Be2CuGaTe4 [I-42m] by GGA-PBEsol → Debye temperature from elastic wave velocities 273.7 K
La2AgF8 [C2/m] by GGA-PBEsol → Debye temperature from elastic wave velocities 256.1 K
Au2CuSn [R3m] by GGA-PBEsol → Debye temperature from elastic wave velocities 124.0 K
Ca2GeSe3 [P-3m1] by GGA-PBEsol → Debye temperature from elastic wave velocities 323.4 K
NbPd2Al [P4/mmm] by HSE → Debye temperature from elastic wave velocities 382.6 K
SrPb2Se3 [P-3m1] by GGA-PBEsol → Debye temperature from elastic wave velocities 215.8 K
CaScS2 [P4/mmm] by GGA-PBEsol → Debye temperature from elastic wave velocities 515.0 K
CsHI2 [I4/mcm] by HSE → Debye temperature from elastic wave velocities 95.16 K